Calculated properties

## monoclinic intermetallic CuAl [C2/m], Cu antisite on the Al site, the 4i Al site whose nearest neighbor is Cu at 2.50 Å, cell with β = 125°
RPBE + dilute-defect thermodynamics results
remark: not checked against measurements
E$_{f}$,eff (low T, stoichiometric composition): 0.83 eV

## bare Mo(110), reaction MoO2Cl2 → MoO2Cl* + Cl* at a full inhibitor layer of trichloro(propyl)silane (bound by Si(nPr)Cl3 → SiC3H7* + 3 Cl*; 2.0 per nm²), less one molecule per cell,, 1.54 nm² cell, gas at 10 Pa
transition-state theory on optB88-vdW//r2SCAN+rVV10 results
remark: not checked against measurements; an unconfirmed saddle; the inhibitors move aside, over an unknown barrier; the reference layer relaxed to a lower form; with estimated vibrations
Arrhenius E$_{a}$ of the reaction from the adsorbed state at 400 °C: 0.08 eV
log k (base 10, k in s⁻¹) for the surface reaction from the adsorbed state at 400 °C: 12.6
log k$_{b}$ (base 10, backward reaction, s⁻¹) at 400 °C: 10.5
log10 of the site-normalized forward reaction rate in s⁻¹ at 400 °C, treating the reaction as irreversible: 4.2

## bare W(110), reaction AlEt3 → AlEt2* + Et* (AlEt3 = triethylaluminium) at a full inhibitor layer of (dimethylamino)trimethylsilane (bound by SiMe3(NMe2) → SiC5H14N* + ½ H2; 2.0 per nm²), 1.48 nm² cell, gas at 10 Pa
transition-state theory on rev-vdW-DF2//r2SCAN+rVV10 results
remark: not checked against measurements; from a constrained structure, not a true saddle; the top may be a constrained point on the way into the layer; with estimated vibrations
Arrhenius E$_{a}$ of the reaction from the adsorbed state at 250 °C: 0.75 eV
log k (base 10, k in s⁻¹) for the surface reaction from the adsorbed state at 250 °C: 4.8
log k$_{b}$ (base 10, backward reaction, s⁻¹) at 250 °C: 1.3
log10 of the site-normalized forward reaction rate in s⁻¹ at 250 °C, treating the reaction as irreversible: -3.9

## perovskite CaTiO3, (111) film at -2% biaxial strain, space group P21/c, pseudocubic axes a ≤ b ≤ c, single domain at 0 K and fixed strain
r2SCAN+rVV10 with PBEsol's Born charges and ε∞ results
remark: this method missed its lab check; r2SCAN+rVV10 overestimates undoped CaTiO3's permittivity
mean static relative permittivity: 167
static k value in the film thickness direction: 205
ε$_{a}$(0): 108
static relative permittivity along the b axis: 196
static dielectric tensor component ε$_{cc}$: 196

## SF$_{6}$ on hydroxylated h-La$_{2}$O$_{3}$(0001) (10.0 OH/nm²), coverage 0.83 per nm², intact
r2SCAN+rVV10 results
remark: not checked against measurements; one of several forms of this termination; the surface is metastable, as it has a lower form; at best metastable, as a reacted form is lower in r2SCAN+rVV10
adsorption energy (negative if bound): -0.38 eV

## the gas-phase dissociative ionization e⁻ + Ni(MeCp)H → NiH⁺ + MeCp + 2 e⁻
B2GP-PLYP-D3(BJ)//ωB97X-D3(BJ) results
remark: not checked against measurements
0 K thermochemical threshold energy: 11.21 eV

## hexagonal wurtzite GaN having Ca on 6.25% of its cation sites and compensating vacancies on 2.08% of its N sites, stress-free, one quasi-random Ga45Ca3N47 cell
DFT-LDA results
remark: not checked against measurements
electromechanical coupling factor kt²: 3.4 %

## cubic calcium fluoride [Fm-3m], fluorite-type structure, in shear on (111) along [11-2], other stresses relaxed
HSE06 on r2SCAN geometries results
remark: the same calculation in r2SCAN missed its lab check; in r2SCAN an instability sets in before the peak
estimated ideal shear strength (ISS) at the peak strain from r2SCAN: 8.92 GPa